Calculations on a mercury-on-aluminum substitution (2-fold site) in FeAl5 (space group I4/mcm) (1 of 40 replaced) with HISS yield a DOS within ~0.4 eV of EF of 0.332 states/eV per atom.
Calculations on Cu8Se (space group I4/mmm) with PBEsol yield a DOS within ~0.2 eV of EF of 0.320 states/eV per atom, a shear modulus (VRH average) of 43.55 GPa, a VRH Young's modulus of 118.9 GPa, a stiffness matrix element C11 of 201.3 GPa, a stiffness matrix element C12 of 104.9 GPa and a stiffness matrix element C13 of 130.9 GPa.
Calculations on CdSnS2 (space group P63mc) with HSE06 yield a unit cell dimension a of 4.040 angstrom, a c-axis lattice parameter of 15.12 angstrom, a D_calc of 4.588 g/cm3, a ⟨dNN⟩ of 2.593 angstrom and a minimum interatomic distance of 2.522 angstrom.
Calculations on Y2Cu2O5 (space group C2/m) with MS-B86bl yield a DOS within ~0.2 eV of EF of 0.287 states/eV per atom.
Calculations on Mg substituting for Si (site 5 of 6) in Si3C (space group P-1) (1 in 24) with HSE06 yield a DOS within ~0.4 eV of EF of 0.096 states/eV per atom.
With HSE06, we obtain for a tellurium-on-chlorine substitution (1-fold site) in K4Ru2OCl10 (space group I4/mmm) (1 of 20 replaced) a substitution energy of 1.1 eV.
With r²SCAN, we obtain for SrPdGa4 (space group Cmcm) a mean atomic volume of 20 Å³/atom.
Calculations on a neutral vacancy on the selenium sublattice (site 1 of 3) in Cd5S2Se3 (space group Cm) (30-atom cell, chemical potentials of the pure elements) with LDA yield a defect formation energy of 2.5 eV.
With r2SCAN+D3(BJ)-ATM, we obtain for a ScCuOS(100) slab (space group P4/nmm) (7.2 Å thick layer) (remark: doubtful: the cells may differ in a second way, such as a distortion that only some of them made, so their differences needn't come from the stated change) an ionization potential (IP) of 4.1 eV.
With r²SCAN, we obtain for a cadmium-on-bismuth substitution in Zr4Bi3 (space group I-43d) (1 of 12 replaced) a DOS within ~0.4 eV of EF of 0.706 states/eV per atom.
Calculations on a neutral silicon-on-silver antisite (site 4 of 4) in CaAg4Al8Si (space group P4mm) (calculated in a cell of 28 atoms) with PBEsol yield a DOS within ~0.4 eV of EF of 0.293 states/eV per atom.
Calculations on a palladium-on-tantalum substitution (site 1 of 2) in 4Hb-TaS2 (space group P63/mmc) (1 of 12 replaced) with rVV10 yield a DOS within ~0.4 eV of EF of 0.536 states/eV per atom.
Calculations on LuF3 (space group Pm-3m) with PBEsol yield a computed Eg of 6.1 eV.
Calculations on a PtAuAg2(010) slab (space group C2/m) (4.2 Å thick layer) with LDA yield an electron work function of 4.9 eV.
With r²SCAN, we obtain for a titanium-on-scandium substitution in rock-salt ScSe (space group Fm-3m) (1 of 16 replaced) a DOS within ~0.4 eV of EF of 0.631 states/eV per atom.
With PBEsol, we obtain for Fe3Co2Pd (space group P4/mmm) a B0 of 207 GPa.